DFT results

| compound | symmetry | case | theory | remark | result | observed |
|---|---|---|---|---|---|---|
| Bi2Sb4Te9 | P3m1 | - | rVV10 | - | calculated electronic gap between occupied and empty levels 0.047 eV | - |
| Zn7S6Te | R3m | neutral Te-on-Zn antisite (site 2 of 7), 42-atom cell, from the pure elements | r²SCAN+D3(BJ) | - | formation energy 4.16 eV | - |
| 4H(a)-Se2Ta | - | - | r²SCAN+D3(BJ) | - | lattice constant a 3.447 Å; lattice constant c 25.64 Å | a = 3.43 Å (4Ha) |
| CoPTe | P2_1/c | (001) slab, film 11.5 angstroms in thickness | OFR2 | - | electron work function 4.66 eV | - |
| SrRhAs | P63/mmc | - | DFT (LDA) | doubtful: it includes the strain energy of another functional's geometry | ΔEf -0.80 eV per atom | - |
| AsAuSr | P6_3/mmc | (11-20) slab, film 8.9 angstroms in thickness | DFT (LDA) | - | E_vac − E_CBM 3.34 eV | - |
| Re2SSe3 | P-1 | bromine substitutional on selenium (site 2 of 3), 1 out of 18 | r²SCAN+D3(BJ) | - | lattice constant a 6.576 Å; length of lattice vector b 6.606 Å; lattice constant c 6.726 Å; average distance from the impurity site to the 3 nearest atoms 2.680 Å; ΔV/V (per-atom volumes) 0.487 % | - |
| Co3IrSc2 | R-3m | neutral scandium-on-iridium antisite, supercell size: 24 atoms, reference: pure elements | DFT-r2SCAN | - | formation energy 2.63 eV | - |
| RbSrCl2Br | P4/mbm | (100) surface, 7.6 Å film | DFT-HSE06 | - | calculated minimum vertical band gap 5.837 eV | - |
| InPd2Y2 | - | thin film exposing the (100) face, thickness ≈ 8 Å, Pt substituted for the outermost Pd | DFT-HSE06 | - | DOS near EF (about ±0.2 eV) 0.551 states/eV per atom | - |
| Au3Ge4La2Pd | P4mm | silver substitutional on gold (5-fold site), 1 out of 12 | r²SCAN+SOC | - | DOS near EF (about ±0.4 eV) 0.369 states/eV per atom | - |
| Al3Au4 | I4/mmm | (110) slab, film 7.3 angstroms in thickness | DFT-HSE06 | - | electron work function 4.74 eV | - |
| Ni2ScZn | P4/mmm | (110) slab, film 4.4 angstroms in thickness | PBEsol+DMFT | - | max. long-lived d moment (PM state) 0.048 Bohr magnetons; maximum short-time (τ = 0) d-shell moment 0.963 Bohr magnetons; m*/m_band 1.150 | - |
| Cr2W | - | thin film exposing the (001) face, thickness ≈ 13 Å, Mo substituted for the outermost Cr | DFT (LDA) | - | DOS near EF (about ±0.2 eV) 0.814 states/eV per atom | - |
| half-Heusler CoGeV | - | arsenic substitutional on germanium, 1 out of 8 | rev-vdW-DF2 | doubtful: it includes the strain energy of another functional's geometry | substitution energy E_sub 0.12 eV | - |
| NOP | P3_2 | arsenic substitutional on phosphorus, 1 out of 18 | MGGAC | - | calculated widest DOS gap near the Fermi level EF 5.515 eV; calculated electronic gap between occupied and empty levels 5.515 eV | - |
| LaNa2S2SbTe2 | P2/m | - | DFT-PBEsol | - | average high-frequency dielectric constant 9.030; mean long-wavelength refractive index 3.005 | - |
| Al3Pt2 | C2/m | - | rSCAN | - | calculated electronic band gap 0.00 eV | - |
| CoNi2Pt3 | C2/m | - | MS1 | - | magnetic moment 0.77 μB per atom | - |
| ScCu6Si2 | P4/mmm | - | DFT-r2SCAN | - | DOS near EF (about ±0.4 eV) 0.331 states/eV per atom | - |
| As4MoP4Ta3 | Cm | niobium substitutional on tantalum (next to 5 As, 3 P and 3 Ta), 1 out of 9 | r²SCAN+SOC | - | DOS near EF (about ±0.4 eV) 0.280 states/eV per atom | - |
| L12 AgPt3 | Pm-3m | lithium substitutional on platinum, 1 out of 24 | DFT-r2SCAN | - | DOS near EF (about ±0.4 eV) 0.800 states/eV per atom | - |
| CaTi2O4 | Cmcm | Ba substituting for Ca, 16.7% Ba | DFT-PBEsol | - | DOS near EF (about ±0.4 eV) 0.413 states/eV per atom | - |
| AgBaF6 | R-3m | - | SevenNet-0 (machine-learned potential) | without LO-TO splitting | highest-frequency Γ mode without LO–TO splitting 429 cm-1 | - |
| SnTe4Zr | Cmc2_1 | atomically thin sheet, 2-layer slab | HSE06+D3(BJ) | - | ionization potential (IP) 4.84 eV | - |
| CuMg5Rh6 | Immm | (001) slab, film 19.4 angstroms in thickness | WC | - | electron work function 3.96 eV | - |
| scheelite-type LuVO4 | I41/a | Dy substituting for Lu, 12.5% Dy | PBEsol+SOC | - | net spin magnetization integrated over the cell 4.911 Bohr magnetons; largest local spin magnetic moment μ_spin 4.772 Bohr magnetons; maximum absolute local orbital moment 2.578 Bohr magnetons | - |
| beta1-F6K2U | - | (10-10) slab, film 11.3 angstroms in thickness | HISS | - | E_vac − E_CBM 0.92 eV | - |
| L12 CuPd3 | - | (111) slab, film 11.0 angstroms in thickness | DFT-r2SCAN | - | specific surface energy 1.53 J m-2 | - |
| SiTe | Cmc2_1 | atomically thin sheet, 3-layer slab | HSE06+D3 | - | cleavage energy Ecl 0.22 J m-2 | - |
| MoS6Te2W3 | P3m1 | - | r²SCAN+D3(BJ) | - | calculated electronic gap between occupied and empty levels 0.000 eV | - |
| BiRh4Sn3Sr2 | P-4m2 | neutral strontium vacancy, 30-atom host supercell | DFT-r2SCAN | - | mean radial displacement of the defect's first coordination shell (positive outward) -0.015 Å; largest host-atom relaxation distance 0.096 Å | - |